Computed values

Within hybrid DFT (HSE06), ScTaO4 (space group No. 12) is found to have a calculated Eg of 5.7 eV.

FeNiSb4 (space group P2/m) was studied in DFT (r2SCAN), where its calculated Eg equals 0.0 eV.

Sr5Mo2N7 (space group No. 2) was studied in hybrid DFT (HSE06), where its calculated Eg equals 2.1 eV.

LaThSb2Te2 (space group No. 129) was studied in r2SCAN+rVV10, where its calculated Eg equals 0.0 eV.

InNb3O9 (space group No. 9) was studied in hybrid DFT (HSE06), where its calculated Eg equals 3.7 eV.

Within G0W0 with spin-orbit coupling, Zn4TeSe3 (space group I-42m) is found to have a calculated Eg of 2.4 eV.

Within r2SCANh, Ag8MgZn15Al8O32 (space group No. 82) is found to have a calculated Eg of 1.7 eV.

Ag3VO4 (space group No. 121) was studied in hybrid DFT (HSE06), where its calculated Eg equals 2.0 eV.